According to r2SCAN ΔSCF, an In atom (with a share of the trapped electrons; neighbours O at 2.13, 2.23, 2.38 and 2.46 Å; nearest metal Ga at 3.14 Å; 3.99 Å from the defect) at interstitial H (charge -1; as a hydroxyl; nearest metals Zn at 2.4 Å, Ga at 2.5 Å, In at 2.6 Å, In at 2.7 Å and Zn at 3.0 Å) in InGaZnO4 quenched into the amorphous state at 3 K ps⁻¹ (remark: not checked against measurements; a learned potential made the glass; it may ionize in a larger cell; metals trap two of the electrons, and in HSE06 such forms are almost never as stable as charge +1; includes a lasting rearrangement of the glass; without the cell's charged background, about 0.2 eV higher per unit of positive charge) has a ΔEB(In 3d) with respect to the pristine-film In average of -0.77 eV.